DFT results

- cubic SnF3 [Fm-3m, no. 225]: WC formation energy -2.4 eV/atom